First-principles data

GW (G0W0@r2SCAN) gives cubic double perovskite AlNbO6Sr2 a calculated widest gap near the Fermi level of 4.915 eV and a calculated gap between filled and empty levels of 4.915 eV.
r2SCAN gives K2LiBO3 (C2) a calculated widest gap near the Fermi level of 4.480 eV and a calculated gap between filled and empty levels of 4.480 eV.
HSE06+D3(BJ) gives a neutral missing F atom (V(F)) in BiFS (No. 62) (24-atom cell) a calculated widest gap near the Fermi level of 1.726 eV and a calculated gap between filled and empty levels of 0.000 eV.
PBEsol gives BaO8Se2Sr (No. 148) a calculated widest gap near the Fermi level of 3.946 eV and a calculated gap between filled and empty levels of 3.946 eV.
HISS gives a neutral missing Te atom (V(Te)) (site 1 of 3) in Mg4S5Te3Zn4 (No. 156) (64-atom cell) a calculated widest gap near the Fermi level of 1.329 eV and a calculated gap between filled and empty levels of 1.329 eV.
HSE06 predicts that a vanadium atom occupying a Sn lattice site in Ruddlesden–Popper Ba3O7Sn2 (1 in 4) (remark: doubtful) has a calculated widest gap near the Fermi level of 2.997 eV.
HSE06 gives a Zr atom occupying a Ti lattice site (Zr(Ti)) in F5SrTi (No. 15) (1 in 4) a calculated widest gap near the Fermi level of 4.373 eV, a net spin moment of the cell of 4 μB and a largest spin moment on one atom of 1.112 μB.
r2SCAN+D3(BJ) gives a neutral S-on-Sb antisite defect (S(Sb)) (next to 2 S and 4 Te) in SSb2Te2 (No. 2) (30-atom cell) a calculated widest gap near the Fermi level of 0.290 eV and a calculated gap between filled and empty levels of 0.000 eV.